DFT results

RhTeBr [C2/m, No. 12], 2D sheet, thickness of 3 layers
functional: r2SCAN+D3(BJ)-ATM
calculated smallest valence-to-conduction band gap at the same k-point: 0.968 eV

calcium aluminum telluride (CaAl<sub>2</sub>Te<sub>4</sub>) [P4/nbm, No. 125], (100) surface, 4.0 Å thick film
functional: DFT-HSE06
calculated smallest valence-to-conduction band gap at the same k-point: 2.973 eV